According to r2SCAN, AgMgY in Pnma has an unscreened Drude plasma energy of 3.31 eV, a lowest principal unscreened plasma frequency of 2.44 eV, a position of the lowest plasmon resonance of 11.39 eV, a plasmonic FOM (−Re ε/Im ε) at 633 nm of 1.0, a solar energy absorption of an opaque layer of 32 % and a light transmittance τ_v of a 10 nm layer of 38 %.

At the r2SCAN level, Al₄Ag₂Mg₃ in C2/m shows an unscreened Drude plasma energy of 5.08 eV, a lowest principal unscreened plasma frequency of 4.44 eV, a position of the lowest plasmon resonance of 12.23 eV, a plasmonic FOM (−Re ε/Im ε) at 633 nm of 0.87, a solar energy absorption of an opaque layer of 23 % and a light transmittance τ_v of a 10 nm layer of 16 %.

At the r2SCAN level, Ni₄Y₃Ca₃ in Amm2 shows an unscreened Drude plasma energy of 2.30 eV, a lowest principal unscreened plasma frequency of 2.10 eV, a position of the lowest plasmon resonance of 8.14 eV, a plasmonic FOM (−Re ε/Im ε) at 633 nm of 0.26, a solar energy absorption of an opaque layer of 39 % and a light transmittance τ_v of a 10 nm layer of 28 %.

According to r2SCAN, Ga₄CuNi₅ in P4/mmm has an unscreened Drude plasma energy of 6.09 eV, a lowest principal unscreened plasma frequency of 4.96 eV, a position of the lowest plasmon resonance of 16.34 eV, a plasmonic FOM (−Re ε/Im ε) at 633 nm of 0.44, a solar energy absorption of an opaque layer of 38 % and a light transmittance τ_v of a 10 nm layer of 38 %.

According to r2SCAN, CdRhTb₄ in F4̄3m has an unscreened Drude plasma energy of 1.67 eV, a position of the lowest plasmon resonance of 12.15 eV, a solar energy absorption of an opaque layer of 42 %, a light transmittance τ_v of a 10 nm layer of 21 % and an interband ε_2 averaged over 800–2500 nm of 42.

At the r2SCAN level, La₃N₂Se in P3̄m1 shows an unscreened Drude plasma energy of 3.12 eV, a lowest principal unscreened plasma frequency of 0.95 eV, a position of the lowest plasmon resonance of 1.46 eV, an interband absorption onset energy of 0.62 eV, an optical transparency window width ΔE above the plasmon of 0.00 eV and a solar energy absorption of an opaque layer of 66 %.

According to r2SCAN, Hf₄BSe₅ in C2/m has an unscreened Drude plasma energy of 2.70 eV, a lowest principal unscreened plasma frequency of 1.94 eV, a position of the lowest plasmon resonance of 0.90 eV, an optical transparency window width ΔE above the plasmon of 0.00 eV, a solar energy absorption of an opaque layer of 63 % and a light transmittance τ_v of a 10 nm layer of 39 %.

According to r2SCAN, Ca2AgZn3Ge4 in P-4m2 has an unscreened Drude plasma energy of 4.48 eV, a lowest principal unscreened plasma frequency of 2.49 eV, a position of the lowest plasmon resonance of 13.75 eV, a solar energy absorption of an opaque layer of 41 %, a light transmittance τ_v of a 10 nm layer of 25 % and a hyperbolic bandwidth of 0.34 eV.

At the r2SCAN level, AlAu₅Mg₂ in Pbam shows an unscreened Drude plasma energy of 6.99 eV, a lowest principal unscreened plasma frequency of 6.80 eV, a plasmonic FOM (−Re ε/Im ε) at 633 nm of 1.4, a solar energy absorption of an opaque layer of 20 %, a light transmittance τ_v of a 10 nm layer of 24 % and a hyperbolic bandwidth of 0.00 eV.

At the r2SCAN level, Rh₅PtTe₈ in F4̄3m shows an unscreened Drude plasma energy of 2.31 eV, a position of the lowest plasmon resonance of 17.85 eV, a solar energy absorption of an opaque layer of 48 %, a light transmittance τ_v of a 10 nm layer of 26 % and an interband ε_2 averaged over 800–2500 nm of 28.

At the r2SCAN level, Sc5Ga5Al2 in C2/m shows an unscreened Drude plasma energy of 2.90 eV, a lowest principal unscreened plasma frequency of 2.54 eV, a position of the lowest plasmon resonance of 14.56 eV, a solar energy absorption of an opaque layer of 44 %, a light transmittance τ_v of a 10 nm layer of 25 % and a hyperbolic bandwidth of 0.00 eV.

According to r2SCAN, Zn₄LaCa₃ in P4/mmm has an unscreened Drude plasma energy of 4.23 eV, a lowest principal unscreened plasma frequency of 3.17 eV, a position of the lowest plasmon resonance of 11.54 eV, a plasmonic FOM (−Re ε/Im ε) at 633 nm of 0.49, a solar energy absorption of an opaque layer of 33 % and a light transmittance τ_v of a 10 nm layer of 34 %.